1. cubic Fe-Pt-Ga compound Fe₂PtGa (110) [F4̄3m, #216], slab: large: r²SCAN DFT-r2SCAN adsorption energy of atomic oxygen -0.53 eV
2. monoclinic Ni-Pt compound Ni₃Pt (001) [P2/m, #10], slab: large: r²SCAN DFT-r2SCAN adsorption energy of atomic oxygen 1.14 eV
3. cubic rhodium cobalt germanide (Rh₂CoGe) [Fm3̄m, #225], (110) surface plane, slab: large: r²SCAN DFT-r2SCAN adsorption energy of atomic oxygen 0.57 eV
4. monoclinic Co-Ni-Pt compound Co₂Ni₈Pt₅ (001) [C2/m, #12], slab: large: r²SCAN DFT-r2SCAN adsorption energy of atomic oxygen 1.39 eV
5. Cu6TaO8 [I422], (100) surface: r²SCAN DFT-r2SCAN adsorption energy of atomic oxygen 2.08 eV, OOH adsorption energy (r2SCAN) 3.49 eV, r2SCAN adsorption energy of O relative to that of OOH -1.41 eV
6. orthorhombic Mn₄GeP (114) [Pnma, #62]: r²SCAN DFT-r2SCAN adsorption energy of atomic oxygen -1.59 eV, DFT-r2SCAN adsorption energy of atomic nitrogen -0.96 eV, r2SCAN adsorption energy of N relative to that of O 0.63 eV
7. orthorhombic scandium germanide (ScGe₂) [Cmcm, #63], (010) surface plane, slab: large: r²SCAN DFT-r2SCAN adsorption energy of atomic oxygen -1.39 eV
8. NiFe2AsTe2 [P63/mmc], (10-14) surface: r²SCAN DFT-r2SCAN adsorption energy of atomic oxygen 0.62 eV, OH adsorption energy (r2SCAN) 0.01 eV, r2SCAN adsorption energy of O relative to that of OH 0.61 eV
9. Co3NiPt5 [Imm2], (019) surface: r²SCAN DFT-r2SCAN adsorption energy of atomic oxygen 0.08 eV
10. orthorhombic ordered Cu₂Te₂.₅Se₀.₅ (100) [Pmmn, #59], slab: large: r²SCAN DFT-r2SCAN adsorption energy of atomic oxygen 1.68 eV, OH adsorption energy (r2SCAN) 0.62 eV, r2SCAN adsorption energy of O relative to that of OH 1.06 eV
11. tetragonal Co-Pd-Pt compound CoPdPt₂ (111) [P4/mmm, #123], slab: large: r²SCAN DFT-r2SCAN adsorption energy of atomic oxygen 0.65 eV
12. monoclinic Na₃Li₂Cu₅O₆F₂ (001) [P2₁/m, #11], slab: large: r²SCAN DFT-r2SCAN adsorption energy of atomic oxygen 3.71 eV, OOH adsorption energy (r2SCAN) 4.10 eV, r2SCAN adsorption energy of O relative to that of OOH -0.39 eV
13. Co3Pt [Amm2], (100) surface, slab: large: r²SCAN DFT-r2SCAN adsorption energy of atomic oxygen 0.37 eV
14. rhombohedral Co-Ir-Pt compound Co₂IrPt₂ (0001) [R3̄m, #166], slab: large: r²SCAN DFT-r2SCAN adsorption energy of atomic oxygen 2.36 eV
15. monoclinic magnesium manganese tantalum nitride (Mg₄MnTaN₆) [C2, #5], (101̄) surface plane, slab: large: r²SCAN DFT-r2SCAN adsorption energy of atomic oxygen 0.51 eV
16. trigonal Co-Ni-Pt compound Co₂NiPt₃ (0001) [P3̄m1, #164], slab: large: r²SCAN DFT-r2SCAN adsorption energy of atomic oxygen 1.72 eV
17. trigonal Fe-Co compound FeCo₁₁ (0001) [P3̄m1, #164], slab: large: r²SCAN DFT-r2SCAN adsorption energy of atomic oxygen -0.51 eV
18. low-temperature phase MnBi [P63/mmc], (11-22) surface, slab: large: r²SCAN DFT-r2SCAN adsorption energy of atomic oxygen 0.12 eV
19. trigonal Tl₂Sc₆Sb₃Te₆ (21̄1̄2) [P3̄1m, #162], slab: large: r²SCAN DFT-r2SCAN adsorption energy of atomic oxygen -0.49 eV
20. monoclinic Pt-Ag-Au compound Pt₃Ag₂Au₄ (131̄) [C2/m, #12], slab: large: r²SCAN DFT-r2SCAN adsorption energy of atomic oxygen 1.34 eV, OH adsorption energy (r2SCAN) 0.35 eV, r2SCAN adsorption energy of O relative to that of OH 0.99 eV
21. trigonal tungsten aluminum germanide (WAlGe) [P3₂12, #153], slab: large: r²SCAN (remark: −1.60 eV on another face) DFT-r2SCAN adsorption energy of atomic oxygen -1.38 eV
22. rhombohedral Sc₂GeSe (101̄4) [R3̄m, #166], slab: large: r²SCAN DFT-r2SCAN adsorption energy of atomic oxygen -0.87 eV